Simulation summary

At the LAK on r2SCAN geometries level, a Ga atom (bonded to 4 O; 3.23 Å from the defect) at an O vacancy holding one H (charge +1; as H on metal; the missing O was bonded to 2 In and 1 Ga; nearest metals Ga at 1.9 Å, In at 2.1 Å, In at 2.5 Å, Ga at 3.3 Å and In at 3.7 Å) in low-density a-InGaZnO4 (ρ = 4.75 g/cm³) (remark: such values missed their lab check; a learned potential made the glass) shows a ⁷¹Ga NMR quadrupolar coupling parameter C_Q of -15.9 MHz.